Calculated properties

Calculations on Cd3BeS2Se2 [#160] with DFT-r2SCAN yield a lattice constant a of 4.055 Å, a lattice constant c of 40.90 Å, a density of 4.860 g/cm³ and a mean distance to the nearest neighbour of 2.432 Å. Calculations on anti-Ruddlesden–Popper Ca4As2O ((100) biaxial strain, ε = +0.75%) with DFT-HSE06 yield a volume of 23.0 Å³/atom. Calculations on MoTaSSe3 [#164] (external pressure of 8 GPa) with HSE06+D3(BJ) yield a theoretical band gap of 0.00 eV. Calculations on a two-dimensional (2D) nanosheet of Au2BrI with DFT-r2SCAN yield a height between the outermost atoms of 4.298 Å, a lattice constant a of 4.310 Å and a mean distance from the Au site to its 7 nearest neighbours of 2.844 Å. With MACE-MPA-0 (machine-learned potential), we obtain for iridium lithium zinc germanide (Ir8Li3ZnGe4) [#139] a formation energy of -0.22 eV/atom. With DFT-r2SCAN, we obtain for Y2TaNbN4O2 [Pm] a volume of 13.0 Å³/atom. With optB86b-vdW, we obtain for calcium copper bismuth antimonide (Ca2Cu2BiSb) [#115] a density of states within about 0.4 eV of the Fermi level of 0.076 states/eV per atom. With DFT-HSE06, we obtain for lead cadmium fluoride (PbCdF4) [#123] a mean electron effective mass of 0.49 m_e.